{"formula": "Ir(111), with a quarter layer of O in fcc hollows (2×2)", "case": "recoil ejection of IrO from the surface, IrO kicked as a unit along the outward surface normal, shared ligands included, bound by 9 Ir-Ir and 2 O-Ir bonds, Ir 1.22 Å below the topmost atom, 1.02 nm² supercell, T = 0 K, one 9.908 eV recoil trajectory", "xc": "r2SCAN molecular dynamics", "net restoring force F acting on the recoiling IrO at 202.57 fs [eV/Å]": 0.40, "net restoring force F acting on the recoiling IrO at 258.25 fs [eV/Å]": 0.21}
{"formula": "hydroxylated α-Al2O3(0001), with 15.3 bridging OH per nm²", "case": "reaction O-H* + O-BCl2* → (O)2BCl* + HCl (later ligand exchange; following O-H* + BCl3 → O-BCl2* + HCl; the grafted B is bonded to one O of the surface), 1.37 nm² cell", "xc": "ωB97M-V//r2SCAN+rVV10", "remark": "r2SCAN+rVV10 missed its lab check on barriers", "Ea,fwd, largest local-minimum-to-saddle rise [eV]": 0.51, "E_rev‡, largest minimum-to-saddle rise [eV]": 0.85}
{"formula": "wurtzite GaN with Ca on 4.17% of the cation sites and Sn on 4.17% of the cation sites", "case": "stress-free, one quasi-random Ga44Ca2Sn2N48 cell, uniform polarization reversal through the layered hexagonal structure", "xc": "r2SCAN", "remark": "not checked against measurements", "polarisation switching barrier [meV per formula unit]": 447.8, "E_reversed − E_initial (dopants fixed in place) [meV per formula unit]": 1.9, "spontaneous polarization Ps (half the switched charge along c) [μC/cm²]": 129.8}
{"formula": "zircon-type ZrSiO4", "case": "pair made of Al incorporated on the Si sublattice and Al incorporated on the Si sublattice, charge -1, spin 1/2, about Cs symmetry, nucleus: O with 1 Al at 1.81 Å and 2 Zr at 2.22 to 2.34 Å, with the most spin", "xc": "PBEsol on HSE06 geometries", "remark": "this charge is never the stable one", "isotropic ¹⁷O HFCC [MHz]": -17.1, "anisotropic ¹⁷O hyperfine coupling constant b (A∥ = a + 2b) [MHz]": -68.4, "¹⁷O nuclear quadrupole coupling e²Qq/h [MHz]": -6.66, "net unpaired spin inside the atomic Voronoi polyhedron [electrons]": 0.470}
{"formula": "BN", "sg": "No. 216", "case": "Zn incorporated on the B sublattice, charge +1, spin 1, about C3v symmetry, nucleus: B with 4 N at 1.56 to 1.57 Å, 2.8 Å from the atom with the most spin, mean of 3 alike", "xc": "HSE06", "remark": "in a test radical the isotropic part was over 25% off the all-electron value", "boron-11 hyperfine tensor eigenvalue closest to zero [MHz]": -1.48, "boron-11 HFC principal value (second largest in magnitude) [MHz]": -2.11, "largest-magnitude principal value of A(¹¹B) [MHz]": -2.40, "core spin-polarisation contribution to the ¹¹B Fermi contact term [MHz]": 0.18}
{"formula": "non-crystalline In2O3", "case": "In atom (bonded to 5 O; to 6 O without the defect; 2.25 Å from the defect) at an O vacancy (charge +2; the missing O was bonded to 3 In; nearest metals In at 2.3 Å, In at 2.3 Å, In at 2.6 Å, In at 3.0 Å and In at 3.5 Å)", "xc": "LAK on r2SCAN geometries", "remark": "such values missed their lab check, which had only other elements; a learned potential made the glass; includes a lasting rearrangement of the glass", "indium-115 quadrupolar coupling C_Q [MHz]": 308}
{"formula": "bare Mo(110)", "case": "band of the rock of CH3 bonded to Al and Mo (the higher in wavenumber of 2 such; one mode per cell) at the reacting site after the step AlMe3 → AlMe2* + Me*, 1.1 nm² cell", "xc": "PBEsol", "remark": "such values missed their lab check in r2SCAN+rVV10; the product may have lower forms", "vibrational frequency in the harmonic approximation [1/cm]": 620}
{"formula": "ZrB2", "sg": "No. 191", "case": "Sn in solid solution, Δμi ≤ 0 and vacancy E_f ≥ 0 as the only bounds on the rich limits, no limits from other compounds", "xc": "RPBE on r2SCAN geometries", "remark": "the same calculation in r2SCAN missed its lab check; may not be converged with the cell's size; this route is in doubt", "equilibrium Ea for Zr-vacancy-assisted diffusion from the ground-state site, Zr-rich [eV]": 10.51, "equilibrium Ea for Zr-vacancy-assisted diffusion from the ground-state site, B-rich [eV]": 6.50}
{"formula": "polar orthorhombic (Pca21) HfO2 with In on 6.25% of the cation sites and compensating vacancies on 1.56% of the O sites", "case": "(111) layer under equibiaxial strain of -2%, one Hf30In2O63 special quasi-random cell, domain-wall-free switching with interchange of spacer and polar sublayers", "xc": "r2SCAN+rVV10", "remark": "not checked against measurements", "polarisation switching barrier [meV per formula unit]": 51.4, "E_reversed − E_initial (dopants fixed in place) [meV per formula unit]": 13.3, "spontaneous polarization Ps (half the switched charge along c) [μC/cm²]": 53.0, "projection of the spontaneous electric polarisation onto the film normal [μC/cm²]": 31.7}
{"formula": "regular Ga-O bond in the near-interface region of SiO2 on the polar surfaces of GaN", "case": "0.0 Å into the GaN from interface 1, the Ga face, (0001), of GaN against SiO2, total charge 0, reaction: Ga-O + H2O → Ga-OH + H-O", "xc": "RPBE", "remark": "one path at one site in one model; not checked against measurements", "barrier for the forward reaction [eV]": 0.10}
{"formula": "gaseous TiH(vinyl)3", "case": "name: hydridotrivinyltitanium", "xc": "PBE0-D3(BJ)//ωB97X-D3(BJ)", "remark": "not checked against measurements", "vertical ionization energy [eV]": 9.01, "adiabatic ionization potential with rearrangement of the cation [eV]": 5.58, "AEA with rearrangement upon electron attachment [eV]": 1.02, "E(neutral) − E(anion) at the rearranged anion geometry [eV]": 1.65}
{"formula": "ordered Hf0.5Zr0.5O2", "sg": "No. 7", "case": "pair made of Al incorporated on the Hf sublattice and Sc incorporated on the Hf sublattice, polar orthorhombic phase, Hf and Zr in alternate (001) planes, charge -1, spin 1/2, about C1 symmetry, nucleus: Zr with 7 O at 2.02 to 2.33 Å, 2.33 Å from the atom with the most spin", "xc": "r2SCAN on HSE06 geometries", "remark": "this charge is never the stable one; the isotropic part lacks core polarization; in a test radical the isotropic part was over 25% off the all-electron value", "b(⁹¹Zr) (axial hf coupling, A∥ = a + 2b) [MHz]": -0.47}
{"formula": "bare InSb(110)", "case": "reaction Si2H6(g) → SiH3* + SiH3* (dissociative adsorption; SiH3 goes to the In atom and SiH3 to the Sb atom) at two bonded surface atoms (bare In and bare Sb), slab model with a 1.80 nm² lateral cell", "xc": "transition-state theory on RPBE//r2SCAN+rVV10", "remark": "r2SCAN+rVV10 missed its lab check on barriers", "log₁₀ of the rate of crossing the barrier from the gas, per free site, in s⁻¹, at p = 1 Torr and T = 300 °C": -12.8, "log₁₀ of the rate of crossing the barrier from the gas, per free site, in s⁻¹, at p = 1 Torr and T = 400 °C": -10.5, "log₁₀ of the rate of crossing the barrier from the gas, per free site, in s⁻¹, at p = 1 Torr and T = 500 °C": -8.8}
{"formula": "HfO2/SiO2 gate stack on Si(001)", "case": "Si atom (bonded to 4 Si at 2.36 to 2.39 Å; 5.6 Å from the defect's centre; 1.8 Å into the Si from the Si/SiO2 interface at the channel's upper face) at interstitial H (charge -1; 1.4 Å into the amorphous SiO2 from the Si/SiO2 interface at the channel's upper face) in a stack", "xc": "HSE06 ΔSCF", "remark": "atoms' shifts narrowly missed their lab check; one small model of the interface; the frozen core made Si's shifts 12% too large in test molecules", "Si 2p binding energy shift with respect to the average in the interior of defect-free silicon [eV]": -0.36}
{"formula": "polar orthorhombic (Pca21) HfO2 with Mg on 6.25% of the cation sites and compensating vacancies on 3.12% of the O sites", "case": "(111) film at +2% biaxial strain, one quasi-random Hf30Mg2O62 cell, uniform polarization reversal with oxygen crossing the cation planes, through Pbcm", "xc": "PBEsol", "remark": "the same calculation in r2SCAN+rVV10 missed its lab check; real films switch at far lower fields", "forward intrinsic coercive field (maximum-slope estimate from the switching path) [MV/cm]": 23.1, "homogeneous-switching coercive field from the path's steepest slope, backward [MV/cm]": 17.0}
{"formula": "polar orthorhombic (Pca21) ZrO2 with Sn on 6.25% of the cation sites", "case": "(001) film at +2% biaxial strain, one quasi-random Zr30Sn2O64 cell, uniform polarization reversal with the polar and spacer layers swapping roles", "xc": "r2SCAN+rVV10", "remark": "this method missed its lab check; the path passes a structure below both polar states; real films switch at far lower fields", "forward intrinsic coercive field (maximum-slope estimate from the switching path) [MV/cm]": 23.1, "homogeneous-switching coercive field from the path's steepest slope, backward [MV/cm]": 22.4}
{"formula": "amorphous In-Ga-Zn oxide (In:Ga:Zn = 2:3:1)", "case": "O atom (neighbours Ga at 1.86 Å (which has 5 O), Zn at 2.03 Å (5 O), In at 2.10 Å (6 O); 2.85 Å from the defect) at interstitial H (charge -1; as H on metal; nearest metals Zn at 1.7 Å, Zn at 2.0 Å, In at 2.4 Å, In at 2.8 Å and Ga at 3.6 Å)", "xc": "r2SCAN", "remark": "such values missed their lab check; a learned potential made the glass; usually not the lowest form at this charge; includes a lasting rearrangement of the glass", "¹⁷O quadrupolar coupling constant C_Q [MHz]": 4.57, "asymmetry ηQ of the quadrupole coupling tensor": 0.38}
{"formula": "In-Ga-O in the amorphous phase (In:Ga at. ratio 1:5)", "case": "O atom (bonded to 3 Ga; 2.90 Å from the defect) at an O vacancy (charge 0; the missing O was bonded to 3 Ga; nearest metals Ga at 1.5 Å, Ga at 1.5 Å, Ga at 3.4 Å, Ga at 3.7 Å and Ga at 3.7 Å)", "xc": "r2SCAN", "remark": "not checked against measurements; a learned potential made the glass; includes a lasting rearrangement of the glass; with the core hole its sign may differ", "O 1s BE shift (initial state only) vs. mean O BE of the defect-free film [eV]": -0.02, "defect-induced initial-state shift in the O 1s binding energy of the same atom [eV]": -0.39}
{"formula": "diamond cubic Si", "case": "pair made of Sb at a substitutional site and a C interstitial defect, lowest-energy structure taken separately for each charge", "xc": "HSE06", "ΔE^f (q = 0, hydrostatic, ΔV/V0 = -1.5%) [meV]": 172, "ΔE^f (q = 0, hydrostatic, ΔV/V0 = +1.5%) [meV]": -168, "strain-induced change in formation energy of the defect in charge state 0, most favourable orientation, (001) biaxial strain of -2% [meV]": -106, "strain-induced change in formation energy of the defect in charge state 0, most favourable orientation, (001) biaxial strain of +2% [meV]": -485, "formation enthalpy change of the defect in charge state 0 with uniaxial loading along [110] to -1% strain, preferred orientation [meV]": -62, "formation enthalpy change of the defect in charge state 0 with uniaxial loading along [110] to +1% strain, preferred orientation [meV]": -120}
{"formula": "amorphous In-Ga-Zn-O (In:Ga:Zn = 1:1:2)", "case": "O atom (bonded to 1 In, 1 Ga and 1 Zn; to 1 In, 1 Ga and 2 Zn without the defect; 2.11 Å from the defect) at an O vacancy (charge +2; the missing O was bonded to 1 In and 2 Zn; nearest metals Zn at 2.0 Å, Zn at 2.4 Å, In at 2.7 Å, Ga at 3.1 Å and Ga at 3.5 Å)", "xc": "HSE06 on r2SCAN geometries", "remark": "such values missed their lab check; a learned potential made the glass", "¹⁷O quadrupolar coupling constant C_Q [MHz]": -4.00}
{"formula": "bare anatase TiO2 (001) slab", "case": "etch step *Ti + *OH + HCl(g) → *Ti-Cl + H2O(g) (HCl turning OH into H2O; once the site has reacted with 1 HCl), periodic surface cell, 1.28 nm² in area", "xc": "rev-vdW-DF2//r2SCAN+rVV10", "remark": "not checked against measurements; other bonds change too; the surface is metastable, as it has a lower form", "reaction energy before product desorption, relative to the separated reactants [eV]": -1.91}
{"formula": "reaction Al(N(CH3)2)(hfac)* → Al(hfac)* + N(CH3)2* on Al/Cu-terminated η2-CuAl(001) (axes b < c < a)", "case": "hfac: hexafluoroacetylacetonate", "xc": "optB88-vdW//rev-vdW-DF2", "remark": "the same calculation in rev-vdW-DF2 missed its lab check; the saddle has no imaginary mode on a rigid slab", "barrier height from the adsorbed reactant to the transition state [eV]": 1.08}
{"formula": "zincblende CdTe", "sg": "No. 216", "case": "Pb incorporated on the Cd sublattice, net spin moment: 1 μB for charge +1, 0 μB for charge 0", "xc": "DD-r2SCAN", "remark": "from an extrapolated curve; such barriers missed their lab check, and real ones can be far lower", "height of the crossing point above the initial-state minimum in the configuration coordinate diagram, electron capture at q = +1 [eV]": 0.93}
{"formula": "non-crystalline HfO2 with 6.7 surface OH per nm²", "case": "reaction O-H* + Ta(NMe2)5 → O-Ta(NMe2)4* + HNMe2 (first ligand exchange), slab model with a 1.19 nm² lateral cell", "xc": "r2SCAN+rVV10", "remark": "this method missed its lab check on barriers; a barrierless path may exist; one patch of a glass that a learned potential made; the path ends above the lowest product, and the step's own rise may be far lower", "overall energy barrier including desorption (largest rise from any state to a later one) [eV]": 0.32}
{"formula": "Ga-Zn-O in the amorphous phase (Ga:Zn at. ratio 1:1)", "case": "O atom (bonded to 2 Ga and 1 Zn; 2.42 Å from the defect) at interstitial H (charge -1; as a hydroxyl; nearest metals Zn at 2.5 Å, Zn at 2.6 Å, Zn at 3.0 Å, Ga at 3.0 Å and Zn at 3.2 Å)", "xc": "r2SCAN", "remark": "not checked against measurements; a learned potential made the glass; metals trap two of the electrons; without the cell's charged background, about 0.2 eV higher per unit of positive charge; with the core hole its sign may differ", "O 1s BE shift (initial state only) vs. mean O BE of the defect-free film [eV]": 0.02, "defect-induced initial-state shift in the O 1s binding energy of the same atom [eV]": 0.09}
{"formula": "gas-phase protolysis PtH(CH3)(cod) + H2 → PtH2(cod) + CH4", "case": "cod: 1,5-cyclooctadiene", "xc": "transition-state theory with Eckart tunneling on ωB97M-V//ωB97X-D3(BJ)", "remark": "this method missed its lab check on rates", "log₁₀[k∞(100 °C)/(cm³ molec⁻¹ s⁻¹)]": -26.5, "log₁₀[k∞(200 °C)/(cm³ molec⁻¹ s⁻¹)]": -23.6, "log₁₀[k∞(300 °C)/(cm³ molec⁻¹ s⁻¹)]": -21.6, "log₁₀[k∞(400 °C)/(cm³ molec⁻¹ s⁻¹)]": -20.3}
{"formula": "β-phase Si3N4(0001), clean and reconstructed", "case": "one impact of a neutral 25 eV Ar atom, normal incidence, impact parameters 1.78 Å to N (0.8 Å deep) and 0.46 Å to Si (1.9 Å deep), slab at 0 K, depth measured from the topmost host atom, positive inward", "xc": "r2SCAN molecular dynamics", "remark": "one trajectory, not a mean", "depth of the impinging particle after 42.3 fs of simulation time [Å]": 0.73, "depth of the impinging particle after 58.6 fs of simulation time [Å]": 0.37, "depth of the impinging particle after 74.4 fs of simulation time [Å]": -0.17, "depth of the impinging particle after 89.1 fs of simulation time [Å]": -0.77, "depth of the impinging particle after 117 fs of simulation time [Å]": -2.01, "depth of the impinging particle after 130.8 fs of simulation time [Å]": -2.64}
{"formula": "SiO2 layer on Si0.5Ge0.5(001) strained to match silicon in-plane", "case": "Si dangling bond (backed by two Si and one Ge, a centre of the Pb family) near the interface, 0.9 Å into the Si0.5Ge0.5 from interface 1, total charge +1, reaction: Si-H → bare Si + H in a nearby bond", "xc": "HISS", "remark": "one path at one site in one model; the products have a lower arrangement; the same calculation in HSE06 missed its lab check", "final-state energy relative to the neutral passivated site and a hole at the Si0.5Ge0.5 valence-band maximum [eV]": 2.34}
{"formula": "gas-phase dissociative electron attachment e⁻ + SiEt3Cl → SiEt3⁻ + Cl", "xc": "CCSD(T)//ωB97X-D3(BJ)", "remark": "not checked against measurements", "thermochemical threshold Eth(0 K) [eV]": 4.01}
{"formula": "clean (0001) surface of ruthenium", "case": "intact adsorbed NiCp2, coverage 0.99 × 10¹⁴ cm⁻²", "xc": "r2SCAN on r2SCAN+rVV10 geometries", "remark": "partly dissociated, with a bond stretched by over 18%", "work function (WF) of the surface with the adsorbed species [eV]": 3.68}
{"formula": "CoSi2", "sg": "No. 225", "case": "Ir incorporated on the Co sublattice", "xc": "optB86b-vdW on r2SCAN geometries", "remark": "not checked against measurements", "solution energy of Ir relative to bulk Ir and bulk Co [eV]": 0.21}
{"formula": "O vacancy with 2 neighboring O replaced by 2 N, near the a-HfO2/a-InGaZn4O7 interface", "case": "0.2 Å from interface 1 on the amorphous HfO2 side", "xc": "r2SCAN", "remark": "one site in one model; shallow levels aren't counted; involves a charge at which two N have bonded as N2 or its anion; the defect moves or rebonds away from this site; its depth differs with its charge", "thermodynamically stable charge state for all Fermi levels in the gap of amorphous InGaZn4O7 [e]": 6}